1. Sn3W(PO4)6 in R3, no. 146: r2SCAN meta-GGA electron density of states mass 16 m_e, effective density of conduction states at 300 K 1.5e+21 per cm³, distance to the next conduction band 0.01 eV, hole mass 9.4 m_e, hole density of states mass 14 m_e, effective density of valence states at 300 K 1.2e+21 per cm³
2. RhPt in R-3m, no. 166: r2SCAN meta-GGA field gradient Vzz (Rh) -2.02 ×10²¹ V/m², field gradient's asymmetry (Rh) 0.00
3. ordered ZrSiSe0.5S0.5 in P4mm, no. 99: r2SCAN meta-GGA interband ε2 (0.5 eV) 68, interband ε2 (0.75 eV) 16, interband ε2 (1 eV) 9.6, interband ε2 (1.25 eV) 14, interband ε2 (1.5 eV) 11, interband ε2 (2 eV) 12
4. Rh3ZnGa2 in P-3m1, no. 164: r2SCAN meta-GGA absorption of a small sphere in water (400 to 700 nm) 15 μm²/μm³, absorption of a small sphere in water (700 to 1350 nm) 6.8 μm²/μm³
5. Cs2RbAsO4 in Imm2: r2SCAN meta-GGA formation energy -1.82 eV per atom
6. La5CoAl2 in Pbam: r2SCAN meta-GGA interband ε2 (3 eV) 9.7, interband ε2 (5 eV) 5.1
7. WNi2Pt in I-4m2, no. 119: r2SCAN meta-GGA (remark: metallic, and in good metals electrons carry most of the heat) electronic thermal conductivity by Wiedemann Franz at 300 K 30 W/(m K), bulk over shear modulus 2.64, longitudinal sound speed 5.19 km/s, transverse sound speed 2.61 km/s, mean sound speed 2.92 km/s, Debye temperature 371 K, minimum lattice thermal conductivity 1.1 W/(m K)
8. Sc2GaGe in Amm2, no. 38: r2SCAN meta-GGA states at the Fermi level 0.61 per eV per atom
9. CrAm6Si2S14 in P3: r2SCAN meta-GGA net magnetic moment 1.48 μB per atom
10. C26H10F2N4S2 in P-1: r²SCAN+rVV10 electrons per atom (filled shells, C 2p) 2.6, band centre from the valence band top (filled shells, C 2p) -5.36 eV, electrons per atom (filled shells, H 1s) 0.7, band centre from the valence band top (filled shells, H 1s) -6.09 eV, electrons per atom (filled shells, N 2p) 3.5, band centre from the valence band top (filled shells, N 2p) -3.89 eV
11. La11Ni4Sn6 in C2/m, no. 12: r2SCAN meta-GGA formation energy -0.71 eV per atom
12. Ca3La3Si4 in Amm2, no. 38: r2SCAN meta-GGA mean interband ε2 from 800 to 2500 nm 14
13. Sr3Pd4Ge2 in C2/m, no. 12: r2SCAN meta-GGA mean Bader charge (Sr) 1.38 e, mean Bader charge (Pd) -0.89 e, mean Bader charge (Ge) -0.29 e
14. Rb2ZrCl4F2 in C2/m: r²SCAN+rVV10 electrons per atom (filled shells, Rb 4p) 6.0, band centre from the valence band top (filled shells, Rb 4p) -8.23 eV, electrons per atom (filled shells, Zr 4d) 1.8, band centre from the valence band top (filled shells, Zr 4d) -2.71 eV, electrons per atom (filled shells, Cl 3p) 5.5, band centre from the valence band top (filled shells, Cl 3p) -1.13 eV
15. Cs2NaAuF6 in I4/mmm, no. 139: r2SCAN meta-GGA shear modulus 17.0 GPa, Young's modulus 43.1 GPa, Poisson ratio 0.27, density 5.45 g/cm³, hydrostatic bulk modulus 30.8 GPa, universal anisotropy index 0.19
16. LaInMo2O8 in P-3m1, no. 164: r²SCAN+U formation energy -2.26 eV per atom
17. Tl3PbIn3Br8 in R-3m: r²SCAN+rVV10 quadrupole coupling size (In) 25.7 MHz, highest NQR line (In) 4.18 MHz
18. FrRb2PtO4 in Immm, no. 71: r2SCAN meta-GGA mean spins with what they induce (Pt) 3 μB
19. Zr2Pd3Al in P6_3/mmc, no. 194: r2SCAN meta-GGA states at the Fermi level per eV per atom of its element (Zr 4d) 1.09, states at the Fermi level per eV per atom of its element (Pd 4d) 0.24, states at the Fermi level per eV per atom of its element (Al 3p) 0.37
20. CsAgVBr6 in C2: r²SCAN+U+rVV10 electron density of states mass 10 m_e, effective density of conduction states at 300 K 8.3e+20 per cm³, distance to the next conduction band of its spin 0.70 eV, hole mass 4.4 m_e, hole density of states mass 4.3 m_e, effective density of valence states at 300 K 2.3e+20 per cm³
21. LiBaNpTe3 in Cmcm: r²SCAN+rVV10 shifted to the HSE06 gap computed onset above band gap 0.26 eV, onset of direct absorption at 10 per μm 2.86 eV, direct absorption at 589 nm 4.9 per μm, efficiency of an ideal solar cell 0.5 μm thick by direct absorption 25.1 %
22. ordered SnAs0.5P0.5 in R3m, no. 160: r²SCAN+rVV10 electron mass (in the ab plane) 0.36 m_e, electron mass (along c) 0.49 m_e
23. ZrRu3Ga2 in P4/mmm: r2SCAN meta-GGA absorption of a small sphere in water (400 to 700 nm) 9.8 μm²/μm³, absorption of a small sphere in water (700 to 1350 nm) 8.5 μm²/μm³
24. ordered Sr0.5Ca0.5AgI3 in R-3, no. 148: r²SCAN+rVV10 computed least direct gap 3.53 eV, computed band gap with spin-orbit coupling 3.30 eV